Computed values

rhombohedral In3Al2N5 (No. 166), neutral N vacancy (site 1 of 3), 70 atoms per supercell, pure elements as reference by PET-OMat-S (machine-learned potential) -> defect formation energy 1.61 eV
monoclinic TiCu6Al6 (No. 12), neutral C at an interstitial site, 26 atoms per supercell, pure elements as reference by SOGGA11 (remark: doubtful: it includes the strain energy of another functional's geometry) -> defect formation energy 1.67 eV